{"compound": "Cr2FeKO8", "space_group": "C2/m, #12", "method": "r2SCAN+U", "electron effective mass along b [m_e]": 1.2, "conduction-band effective mass along the bc-plane normal [m_e]": 10, "c-axis electron effective mass [m_e]": 41}
{"compound": "Cs3O9Pu2Sr", "space_group": "Cm, #8", "method": "r2SCAN", "electron effective mass along b [m_e]": 3.4, "conduction-band effective mass along a [m_e]": 16}
{"compound": "Br8H2KRu", "space_group": "C2/m, #12", "method": "r2SCAN+rVV10", "electron effective mass along b [m_e]": 0.50, "conduction-band effective mass along a [m_e]": 2.9, "electron effective mass perpendicular to the ab plane [m_e]": 44}
{"compound": "C6H2Cl4InN2S4", "space_group": "Cmcm, #63", "method": "r2SCAN+rVV10", "c-axis electron effective mass [m_e]": 2.1, "conduction-band effective mass along a [m_e]": 2.4, "electron effective mass along b [m_e]": 11}
{"compound": "Bi3VO7", "space_group": "P-1", "method": "r2SCAN", "electron effective mass me* at 27° to [1−10] [m_e]": 3.8, "electron effective mass me* at 4° to [110] [m_e]": 4.3}
{"compound": "GeK2S4Zn", "space_group": "I-4, #82", "method": "r2SCAN+rVV10", "electron eff. mass (ab plane) [m_e]": 0.46, "c-axis electron effective mass [m_e]": 0.54}
{"compound": "Na5LiMn2(CO3)2(PO4)2", "space_group": "Pm", "method": "r2SCAN+U", "conduction-band effective mass 28° off the bc-plane normal [m_e]": 0.55, "me* along [10−1] [m_e]": 0.60, "electron effective mass along b [m_e]": 0.61}
{"compound": "AlMo3O14Sr6", "space_group": "C2, #5", "method": "r2SCAN+U", "me* along [101] [m_e]": 0.51}
{"compound": "BrIPtTe", "space_group": "P21/m, #11", "method": "r2SCAN+rVV10", "electron effective mass at 17° from the a axis [m_e]": 0.28, "electron effective mass along b [m_e]": 0.35, "electron effective mass along a direction 17° from the reciprocal axis c* [m_e]": 0.60}
{"compound": "Br3PPd", "space_group": "C2/m, #12", "method": "r2SCAN+rVV10", "electron effective mass along b [m_e]": 1.7, "electron effective mass along a direction 10° from the reciprocal axis c* [m_e]": 1.9, "electron effective mass at 10° from the a axis [m_e]": 14}
{"compound": "BBa3S7V", "space_group": "Pnma, #62", "method": "r2SCAN+rVV10", "electron effective mass along b [m_e]": 1.6, "conduction-band effective mass along a [m_e]": 4.7, "c-axis electron effective mass [m_e]": 50}
{"compound": "C14H16ClNO2", "space_group": "P21", "method": "r2SCAN+rVV10", "electron effective mass along b [m_e]": 8.6, "conduction-band effective mass along a [m_e]": 14, "electron effective mass perpendicular to the ab plane [m_e]": 21}